Computed values

## a-InGaZnO (In:Ga:Zn = 1:1:4), In atom (neighbours O at 2.05, 2.06, 2.18, 2.19 and 2.30 Å; nearest metal Zn at 3.07 Å; 3.55 Å from the defect) at interstitial H (charge 0; as H on metal; nearest metals Zn at 1.7 Å, Zn at 2.0 Å, Zn at 3.0 Å, Zn at 3.2 Å and In at 3.3 Å)
r2SCAN results
remark: a learned potential made the glass; the structure isn't a minimum in HSE06; this method's Ga and In couplings were 30 to 70% too small in two measured radicals; the isotropic part lacks core polarization; this form is never the stable one in HSE06
¹¹⁵In hyperfine tensor average (A$_{xx}$ + A$_{yy}$ + A$_{zz}$)/3: -19.4 MHz
¹¹⁵In A-tensor principal value (smallest by absolute value): -18.7 MHz
principal ¹¹⁵In hyperfine coupling constant of intermediate magnitude: -19.6 MHz
strongest principal hyperfine coupling to the indium-115 nucleus: -19.9 MHz

## F occupying the oxygen site in amorphous 1:2:1 In-Ga-Zn oxide, charge -1, as a fluoride ion, with two electrons trapped near it, with F bonded to Zn at 2.03 Å, Zn at 2.07 Å, Zn at 2.14 Å
r2SCAN results
remark: a learned potential made the glass; in a larger cell the conduction band may take its electrons
ω$_{max}$ of the defect (harmonic, host fixed): 328 1/cm
net Bader charge of that fluorine atom: -0.80 e